[RPBE//r²SCAN+rVV10] otherwise clean InN(10-10), reaction NH3(g) + Cl* → NH2* + HCl(g) (exchange with a surface group; the molecule's H atom bonds to the surface group's Cl atom, and the rest of the molecule stays on the surface) at a surface In atom, a neighbouring N bears H, 1.61 nm² cell (remark: not checked against measurements; a higher saddle may lie on the way; the barrier may be largely the molecule's release from another site; the products lie above the transition state; the saddle covers only part of the step; the saddle may be that of another motion): activation energy from the adsorbed state = 1.08 eV, E_TS − E(separated reactants) = -0.01 eV, maximum uphill energy along the full pathway through desorption, from any state to any later one = 2.08 eV
[rev-vdW-DF2//r²SCAN+rVV10] otherwise unpassivated InP(110) surface, reaction AsHC(CH3)3* → AsH* + H* + CH2C(CH3)2(g) (β-hydride elimination; the group's β H atom goes to a surface P atom that is bonded to its site) at two bonded surface atoms (In-AsHC(CH3)3 and P-H), surface cell area 1.47 nm² (remark: not checked against measurements; a lower path may exist): activation energy = 2.48 eV, reverse reaction barrier relative to the adsorbed product state = 1.08 eV
[r²SCAN+rVV10] unpassivated W(110) surface, reaction CCTBA → CO* + C11H10Co2O5* (dissociative adsorption), surface cell area 1.13 nm² (remark: this method missed its lab check on barriers; a higher saddle may lie on the way; the saddle may be that of another motion): activation energy from the adsorbed state = 3.32 eV, E_TS − E(separated reactants) = -5.40 eV, activation energy of the reverse reaction = 0.64 eV
[RPBE//r²SCAN+rVV10] otherwise clean Si(001) surface in its 2×1 reconstruction under −1.5% in-plane strain, reaction SiH2Cl* → SiHCl* + H* (decomposition of an adsorbed fragment; the group's H moves to a surface Si atom that is three or more bonds from its site, and its Si atom bonds to a surface Si atom that is two bonds from its site) at the two atoms of one dimer (Si-SiH2Cl and Si-Cl), surface cell area 2.29 nm² (remark: r2SCAN+rVV10 missed its lab check on barriers; a bare dimer is flat rather than buckled in some state; a spin crossing wasn't calculated; the reference surface relaxed to a lower form): activation energy = 1.12 eV, activation energy of the reverse reaction = 1.26 eV
[r²SCAN+rVV10] adsorbate-free wurtzite-type ZnO(101̄0), etch step *OH + *OH → *O + H2O(g) (H2O forming from OH and a neighbouring OH; once the site has reacted with 2 HBr), 1.34 nm² supercell (remark: not checked against measurements; the initial surface may have a lower form): activation energy = 2.05 eV, activation energy of the reverse reaction starting from the adsorbed products = 0.84 eV
[r²SCAN+rVV10] alpha-cristobalite SiO₂ (101) surface, single silanol coverage 4.9 /nm², reaction O-Co(iPr-amd)* + H2O + H2O → O-Co(OH)* + HiPr-amd + H2O (co-reactant's ligand exchange; following O-H* + Co(iPr-amd)2 → O-Co(iPr-amd)* + HiPr-amd; the grafted Co is bonded to one O and one OH of the surface; iPr-amd = N,N'-diisopropylacetamidinato), surface cell area 1.63 nm² (remark: this method missed its lab check on barriers; the reference surface isn't in its lowest form; the reference surface relaxed to a lower form): activation energy from the adsorbed state = 0.26 eV, E_TS − E(separated reactants) = -1.14 eV, reverse reaction barrier relative to the adsorbed product state = 0.31 eV, maximum uphill energy along the full pathway through desorption, from any state to any later one = 2.40 eV
[r²SCAN+rVV10] H-terminated 2×1 surface of 3C-SiC(001), reaction NH2(g) + H* → NH3(g) (abstraction by a radical) at a surface Si atom, surface cell area 1.52 nm² (remark: this method missed its lab check on barriers; a higher saddle may lie on the way; an electron probably moves on adsorption; other bonds change too; the surface has already gained unpaired spins): activation energy from the adsorbed state = 1.79 eV
[RPBE//r²SCAN+rVV10] hydroxylated Al₂O₃(0001) of the α phase, with 15.3 bridging OH groups per nm², reaction O-H* + SiBr4 → O-SiBr3* + HBr (first ligand exchange), 1.37 nm² surface cell (remark: r2SCAN+rVV10 missed its lab check on barriers): activation energy from the adsorbed state = 1.35 eV, barrier height measured from the separated reactants = 1.59 eV, maximum rise in energy from any state to a later one on the full reaction and desorption profile = 1.59 eV